Aurivillius-phase SBT [Cmc2_1], substitutional Ru on the Bi site by r²SCAN → Bader charge of the Ru atom in charge state +5 2.34 e, Bader charge of the Ru atom in charge state +4 2.28 e, Bader charge of the Ru atom in charge state +2 2.05 e, Bader charge of the Ru atom in charge state +1 1.83 e, Bader charge of the Ru atom in charge state 0 1.56 e, Bader charge of the Ru atom in charge state -1 1.20 e
AlTi2N [P6_3/mmc], vacancy-mediated migration of Au, Al-site substitutional–vacancy pair, vacancy also on the Al site by RPBE on r2SCAN geometries (remark: the same calculation in r2SCAN missed its lab check) → activation energy of diffusion at a fixed vacancy concentration 0.70 eV
wurtzite AlN containing 33.3 at.% yttrium relative to total cations, (0001) thin film, 0% epitaxial strain, one Al32Y16N48 SQS supercell, lowest unconstrained path found for ferroelectric switching of 48 f.u. by LDA (remark: not checked against measurements) → ΔEsw (switching barrier) 31.7 meV per formula unit
cubic diamond (carbon), substitutional Pd, μ_tot(q = -1) = 3 μB, μ_tot(q = -2) = 2 μB by DD-r2SCAN → mass-weighted lattice relaxation ΔQ between the -1 and -2 charge states 1.05 amu^½ Å, max. atomic displacement, -1/-2 0.10 angstrom
amorphous In-Ga oxide (In:Ga = 2:1), In atom (bonded to 6 O; 2.63 Å from the defect) at interstitial H (charge -1; as a hydroxyl; nearest metals In at 2.6 Å, In at 2.6 Å, In at 2.8 Å, In at 2.9 Å and In at 3.3 Å) by r²SCAN (remark: such values missed their lab check, which had only other elements; a learned potential made the glass; metals trap two of the electrons, and in HSE06 such forms are almost never as stable as charge +1) → nuclear quadrupole interaction constant C_Q(¹¹⁵In) 235 MHz, electric field gradient asymmetry parameter 0.89
α-cristobalite SiO2(101) slab bearing 4.9 single silanols (≡Si-OH) per square nanometer of surface, band of the Si-O stretch of OH bonded to Ga and Si (mixed with the Si-O stretch of OH bonded to Hf and Si; one mode per cell) at the reacting site after the step Ga-O-H* + HfCl4 → Ga-O-HfCl3* + HCl (earlier: GaMe3 binds at O-H and loses Me as CH4, then H2O replaces the grafted group's Me with OH, releasing CH4 (twice)), simulation cell of 1.6 nm² by GGA-PBEsol (remark: such values missed their lab check in r2SCAN+rVV10; another conformer than in r2SCAN+rVV10; the product may have lower forms) → ν̃_harm 802 cm⁻¹
β-Si3N4(0001) surface with 6.0 Si-H and 6.0 NH groups per nm², etch step (*N)2(*NH)SiH + HF(g) + HF(g) → (*N)2(*NH)SiF + HF(g) + H2(g) (HF replacing H, with a second HF as the proton's relay), in-plane cell area of 1.50 nm² by HSE06-D3(BJ)//r2SCAN+rVV10 (remark: r2SCAN+rVV10 missed its lab check on barriers) → activation energy from the adsorbed state 1.79 eV, ETS (relative to separated reactants) 0.84 eV, reverse activation barrier with respect to the adsorbed final state 2.70 eV
amorphous HfO2 on an amorphous InGaZnO4 substrate, Ga atom (bonded to 4 O at 1.80 to 1.90 Å; 2.4 Å from the defect's centre; 6.8 Å into the amorphous InGaZnO4 from the interface) at an O vacancy with added 2 H (charge +4; 5.5 Å into the amorphous InGaZnO4 from the interface) in a stack by r2SCAN ΔSCF on HSE06 geometries (remark: atoms' shifts narrowly missed their lab check; one small model of the interface; includes a wider rearrangement of the stack; atoms move off their sites; the passivant doesn't stay bonded at the defect) → Ga 2p core-level shift (CLS) referenced to the same atom in the defect-free cell 0.91 eV